Task: estimate the r²SCAN + SOC result for FeNiIr6 (P4/mmm, No. 123).
Answer: μ_orb of Ni (spins ∥ a) 0.004 μB, Fe orbital moment for magnetization along the c axis 0.095 μB and Ni orbital moment for magnetization along the c axis -0.012 μB

Task: estimate the r²SCAN + SOC result for Zr2Co2Ga (Immm, No. 71).
Answer: orbital moment μL of Zr for b-axis magnetisation -0.012 μB and μ_orb of Zr (spins ∥ a) -0.010 μB

Task: estimate the r²SCAN + SOC result for Sr2MnAsO6 (I4/m, No. 87).
Answer: μ_orb of Mn (spins ∥ a) -0.004 μB

Q: What does r²SCAN + SOC give for MgFe2Rh4Al (P4/mmm, No. 123)?
A: The Rh orbital moment for magnetization along the c axis is 0.035 μB and the μ_orb of Rh (spins ∥ a) is 0.035 μB.

Task: estimate the r²SCAN + SOC result for SrRhAsO6 (P312, No. 149).
Answer: Rh orbital moment for magnetization along the c axis 0.019 μB and orbital moment μL of O with magnetisation parallel to [1 −1 0] 0.006 μB

Task: estimate the r²SCAN + SOC result for MnPd4Sn (C2/m).
Answer: mL(Mn) with the spin axis along [1 0 0.91] 0.015 μB and orbital moment μL of Mn for b-axis magnetisation 0.016 μB

Q: What does r²SCAN + SOC give for VCrB (Cmcm, No. 63)?
A: The orbital moment μL of Cr for b-axis magnetisation is -0.008 μB and the Cr orbital moment for magnetization along the c axis is -0.009 μB.

Q: What does r²SCAN + SOC give for MnCo5Ge3 (P63/mcm)?
A: The Mn orbital moment for magnetization along the c axis is 0.015 μB and the μ_orb of Mn (spins ∥ a) is 0.015 μB.